Computed values

| Crystal | Space group | Case | Functional | Remark | Result |
|---|---|---|---|---|---|
| amorphous phase of In-Ga-Zn-O with 1:1:4 cation stoichiometry | - | O atom (bonded to 1 Ga and 2 Zn; 3.49 Å from the defect) at an O vacancy holding one H (charge +1; as H on metal; the missing O was bonded to 4 Zn; nearest metals Zn at 2.1 Å, Zn at 2.3 Å, Zn at 2.4 Å, Zn at 2.6 Å and Zn at 3.3 Å) | HSE06 on r2SCAN geometries | such values missed their lab check; a learned potential made the glass; includes a lasting rearrangement of the glass | ¹⁷O C_Q 4.88 MHz |
| free pair of neutral cesium and mercury atoms | - | lowest electronic state found, spin-unrestricted | scalar-relativistic Hartree-Fock | unlike r2SCAN's | net number of unpaired spins at a separation of 0.45 Å 3; net number of unpaired spins at a separation of 0.7 Å 5 |
| perovskite SrTiO3 with 2 Nb for Ti and 1 Sr vacancy in 8 formula units | - | lowest arrangement found, stress-free, space group P2, pseudocubic axes a ≤ b ≤ c | DFT (LDA) | not checked against measurements; omits the quantum motion that keeps real SrTiO3 non-polar; includes local shifts around the defects | mean Ti polar displacement ⟨u_a⟩ 0.000 Å; average polar shift of Ti in the b direction 0.000 Å; average polar displacement of Ti along c 0.088 Å |
| LaNi2B2C | I4/mmm | r2SCAN structure | PBEsol + Boltzmann transport with a constant mean free path | not checked against measurements | orbital MR (B ⊥ I, Bλ = 100 T nm, three-axis average) 0.62 %; orbital MR (B ⊥ I, Bλ = 1000 T nm, three-axis average) 21 %; longitudinal orbital magnetoresistance Δρ/ρ at Bℓ = 100 T nm, averaged over three axes 0.38 %; longitudinal orbital magnetoresistance Δρ/ρ at Bℓ = 1000 T nm, averaged over three axes 13 % |
| NiAl | Pm-3m | Pt migration by the vacancy mechanism, on Al's site, paired with a vacancy of Al | DFT (r2SCAN) | - | QTAIM charge of Pt in the ground-state configuration -1.65 e; local magnetic moment on Pt in the most stable configuration 0.0 μ_B; defect relaxation volume in the ground state -4.9 Å3; nearest platinum-nickel separation in the lowest-energy state 2.59 Å; nearest platinum-aluminum separation in the lowest-energy state 2.62 Å |
| palladium cluster (n = 4) on a bare TiN(111) substrate with an titanium-terminated surface | - | lowest heaped or upright form | DFT (PBEsol) | includes a change of the slab's own moment; the slab's magnetism may be an artefact | minimum Pd–Pd distance within the cluster 2.62 Å; shortest bond length to surface Ti 2.52 Å; cluster net charge from Bader analysis -2.52 e; cluster-projected net spin moment, Hirshfeld scheme 0.0 μ_B; cluster–support adhesion energy, E_adh (gas-phase cluster fixed in the adsorbed geometry as reference, positive for binding) 11.04 eV |
| cubic boron arsenide | F-43m, #216 | Mo_i center | G0W0@r2SCAN + r2SCAN relaxation energies | a lower state may be missing; less sure for a partly filled d or f shell; a charge may not be stable; not converged with the cell's size; not checked against measurements | (2+/1+) double donor level above the valence band 0.07 eV |
| reaction Ta(N(CH3)2)3(NH)* → Ta(N(CH3)2)3* + NH* on N-terminated ε-TaN(10-11) | - | - | harmonic transition-state theory on RPBE//rev-vdW-DF2 | the saddle has no imaginary mode on a rigid slab | log10(k_f/s⁻¹) at 200 °C -1.3; log10(k_f/s⁻¹) at 300 °C 1.1; log10(k_f/s⁻¹) at 400 °C 2.7; 300 °C reverse rate constant per site at unit coverages, log10(k/s⁻¹) 0.7 |
| β-silicon nitride | P63/m, #176 | C_Si center, neutral, 1e20 defects/cm³, averaged over directions | r2SCAN + T-matrix and Boltzmann transport | this method missed its lab check; this method makes the pure crystal's conductivity far too high | lattice thermal conductivity (LTC) at T = 200 K 264 W/(m K); lattice thermal conductivity (LTC) at T = 400 K 113 W/(m K); lattice thermal conductivity (LTC) at T = 600 K 71.2 W/(m K) |
| low-density amorphous InGaZnO4 (5.53 g/cm³) | - | In atom (with a share of the trapped electrons; neighbours O at 2.14, 2.20, 2.20 and 2.47 Å; nearest metal Ga at 2.60 Å; 1.71 Å from the defect) at an O vacancy (charge 0; the missing O was bonded to 1 In and 2 Ga; nearest metals Ga at 1.5 Å, In at 1.7 Å, Ga at 2.5 Å, Zn at 3.3 Å and In at 3.4 Å) | HSE06 on r2SCAN geometries | such values missed their lab check, which had only other elements; a learned potential made the glass | ¹¹⁵In quadrupolar coupling constant C_Q 393 MHz; electric-field-gradient (EFG) asymmetry η 0.33 |
| monoclinic ZrO2 | P21/c | Sn on Zr's site, neutral, 1e20 defects/cm³, 300 K, relaxation-time approximation | PBEsol (partly with r2SCAN force constants) + T-matrix and Boltzmann transport | the same calculation in r2SCAN missed its lab check; the host's anharmonic force constants fit less well than usual | frequency below which phonons contribute 50% of κ_L 2.8 THz; phonon mean free path ℓ at which the normalised accumulated κ is 50% 25 nm |
| ZnSe (zinc selenide) | F-43m, #216 | γ-line for a rigid shift of 1/2[1-10] on the (111) plane, in the shuffle set, under 3% compressive strain along the plane's normal, counting the work against that constant stress | LDA on r2SCAN geometries | not checked against measurements | unstable SFE with both in-plane and out-of-plane relaxation 692 mJ/m² |
| interstitial H in amorphous In-Zn oxide (In:Zn = 5:1) | - | mean over samples | r2SCAN + transition-state theory | a learned potential made the glass; the activation energy is too high, to judge by measurements | log10 defect diffusivity (cm²/s), 100 °C, E_F at conduction band minimum, trapping at q = -1 -17.2; log10 defect diffusivity (cm²/s), 200 °C, E_F at conduction band minimum, trapping at q = -1 -13.9; log10 defect diffusivity (cm²/s), 300 °C, E_F at conduction band minimum, trapping at q = -1 -11.8; log10 defect diffusivity (cm²/s), 400 °C, E_F at conduction band minimum, trapping at q = -1 -10.3 |
| wurtzite aluminum nitride | P63mc, #186 | As_Al center, charge -3, spin 1/2, about C1 symmetry, nucleus: As with 1 N at 2.01 Å and 2 Al at 2.52 to 2.58 Å, part of the defect and with the most spin | hybrid DFT (HSE06) | this charge is never the stable one; the isotropic part lacks core polarization; in a test radical the isotropic part was over 25% off the all-electron value | isotropic part of the ⁷⁵As hyperfine interaction 101 MHz; axial component T of the As-75 hyperfine tensor (A∥ = a_iso + 2T) 189 MHz |
| gaseous RuCp(SiH3)(CO)⁻ | - | doublet, rearranged, anion of: carbonyl(cyclopentadienyl)(silyl)ruthenium | ωB97X-D3(BJ) | - | Hirshfeld charge q(Ru) 0.13 e; unpaired spin population on ruthenium from Hirshfeld analysis 0.75 |
| gas-phase ion-pair formation e⁻ + Hf(OMe)4(NHMe2) → Hf(OMe)4⁻ + HNMe2⁺ + e⁻ | - | - | PBE0-D3(BJ)//ωB97X-D3(BJ) | not checked against measurements | thermochemical threshold at 0 K 9.45 eV |
| disordered RuO2 layer on Ru(0001), with 3.8 OH per nm² (a model of ruthenium's native oxide) | - | reaction O-[C3H9Si]* + HfCl4 → O-HfCl3* + [C3H9Si]Cl at a full inhibitor layer of (dimethylamino)trimethylsilane (bound by SiMe3(NMe2) + H* → SiC3H9* + C2H7N; 2.5 per nm²), 1.57 nm² cell | r2SCAN+rVV10 | one patch of a glass that a learned potential made | q_B(reacting O, TS) from Bader charge analysis -1.25 e; q_B(reacting Si, TS) from Bader charge analysis 2.89 e; q_B(reacting Hf, TS) from Bader charge analysis 2.53 e; q_B(reacting Cl, TS) from Bader charge analysis -0.69 e |
| Br-covered Al(111) at a coverage of 7.3 Br atoms/nm², starting from the clean surface | - | 0.83 nm² cell | r2SCAN+rVV10 | a rebuilt layer, which a real surface needn't reach; this method missed its lab check on level shifts | work function Φ 5.69 eV; change in work function from the unmodified surface 1.50 eV |
| SiO2 | P3121 | α-quartz structure, in biaxial tension in (10-10), equal strains in the plane, free along its normal | DFT (r2SCAN) | past the peak, where the crystal may have given way | energy relative to the unstrained crystal at 23% in-plane biaxial strain 668.1 meV/atom |
| SH/H-terminated Ge(100)-(2×1), one of each per dimer, with all SH groups on the same side of the dimer row | - | reaction S-H* + SiMe3(NMe2) → S-SiMe3* + HNMe2 (first ligand exchange), 1.28 nm² cell | rev-vdW-DF2//r2SCAN+rVV10 | r2SCAN+rVV10 missed its lab check on barriers; a barrierless path may exist; a lower path may exist; the saddle covers only part of the step | activation energy referenced to an intermediate 0.72 eV; ΔE‡ measured from the infinitely separated reactants 0.05 eV; reverse activation energy from the adsorbed products 0.83 eV; overall activation energy, largest rise from any state to a later one, with desorption included 0.72 eV |
| diamond cubic Si | Fd-3m | interstitial Fe next to interstitial H, charge +1, spin 1, about Cs symmetry, nucleus: Si with 1 H at 1.72 Å, 1 Fe at 2.30 Å and 4 Si at 2.35 to 2.55 Å, 2.3 Å from the atom with the most spin | hybrid DFT (HSE06) | - | spin density integrated over the atom's Voronoi cell -0.040 electrons; net s-electron spin within the atom's projector augmented-wave sphere -0.006 electrons; local p-channel spin population (PAW-sphere projection) 0.005 electrons; N_d↑ − N_d↓ in the atom's PAW sphere -0.015 electrons |
| gas-phase dissociative electron attachment e⁻ + MoCp(CO)3 → Mo(CO)3 + Cp⁻ | - | - | ωB97M-V//ωB97X-D3(BJ) | not checked against measurements | thermochemical threshold at 0 K 2.27 eV |
| the reaction Mo((CH3)3CNH2)(NH)* → Mo(NH)* + (CH3)3CNH2* on Mo/N-terminated β-Mo2N(001) | - | - | harmonic transition-state theory on RPBE//rev-vdW-DF2 | no saddle, and the path may rise further | log10(k_f/s⁻¹) at 200 °C 4.0; log10(k_f/s⁻¹) at 300 °C 5.4; log10(k_f/s⁻¹) at 400 °C 6.4 |
| gas-phase fragmentation of the CH2SiH3⁻ anion to SiH3⁻ and neutral CH2 | - | parent molecule: silylmethyl radical | ωB97M-V//ωB97X-D3(BJ) | not checked against measurements | dissociation energy at 0 K 3.79 eV |
| reaction Co(CO)3(NO)* → Co(CO)3* + NO* on Co/Si-terminated CoSi(100) precovered with 6.8 Cl per nm² | - | 1.17 nm² cell | RPBE//rev-vdW-DF2 | the surface itself rearranges; a bond is so stretched that an adsorbate may be little more than its pieces; the layer rearranges into a higher form than its reference, and a lower one may exist; the reactant is unbound in this method, so this means little | transition-state energy relative to the adsorbed reactant 1.15 eV |
| amorphous Ga2O3 | - | O atom (bonded to 3 Ga at 1.80 to 1.89 Å), defect-free, quenched sample 2 | LAK on r2SCAN geometries | such values missed their lab check; a learned potential made the glass | ¹⁷O C_Q 3.93 MHz |
| a-In-Ga-O (cation ratio In:Ga = 3:1) | - | O atom (bonded to 4 In; 3.60 Å from the defect) at an O vacancy (charge +2; the missing O was bonded to 3 In; nearest metals In at 2.3 Å, In at 2.5 Å, In at 2.6 Å, In at 2.6 Å and Ga at 3.5 Å) | DFT (r2SCAN) | not checked against measurements; a learned potential made the glass; without the cell's charged background, about 0.2 eV higher per unit of positive charge; with the core hole its sign may differ | initial-state O 1s binding energy relative to the average for oxygen in the defect-free film 0.45 eV; initial-state O 1s core-level shift (CLS) from the same atom's binding energy in the pristine structure 0.27 eV |
| Mo(110) (clean surface) | - | reaction Ru(EtCp)(NC4H4) → Ru(EtCp)* + NC4H4* (Ru(EtCp)(NC4H4) = (ethylcyclopentadienyl)(pyrrolyl)ruthenium), 1.12 nm² cell | r2SCAN+rVV10 | - | d_TS(Ru–N) of the bond cleaved in the reaction 4.06 Å; Ru-C interatomic distance at the TS geometry (min. of 4 bonds broken in the reaction) 2.88 Å; longest ruthenium–carbon distance in the transition state among the 4 such bonds broken in the reaction 5.21 Å; lower bound on the imaginary frequency of the transition state 56 cm-1 |
| gaseous GeH2(OH) | - | name: dihydrido(hydroxo)germanium | ωB97M-V//ωB97X-D3(BJ) | - | weight of Ge-centered 4p orbitals in the relaxed anion's excess-electron orbital 62 %; weight of Ge-centered 4s orbitals in the relaxed anion's excess-electron orbital 20 %; weight of H-centered 1s orbitals in the relaxed anion's excess-electron orbital 15 %; excess-electron orbital RMS radius (optimised anion) 1.8 Å |
| zinc-blende aluminum arsenide | F-43m, #216 | Pb_Al center | r2SCAN with HSE06 band edges | a further charge may be stable; this method missed its lab check | maximum stable charge state, q_max 1 e; lowest stable defect charge state 0.00 e |
| gaseous InCl2(O2CH) | - | - | PBE0-D3(BJ) | - | In-Cl bond length (central atom to ligand) 2.296 Å; In-O bond length (central atom to ligand) 2.190 Å; intrinsic atomic orbital charge on the central In 1.15 e; QTAIM atomic charge q(In) at the central atom 1.75 e |
| gas-phase reaction Si(CH3)3(OCH3) + Si(OOH)(OSiH3)3 → Si(CH3)3(OOSi(OSiH3)3) + CH3OH | - | second reactant: a molecular model of a hydroperoxide; surface modeled: silica | PBE0-D3(BJ)//ωB97X-D3(BJ) | not checked against measurements | 298 K reaction enthalpy -11.4 kJ/mol |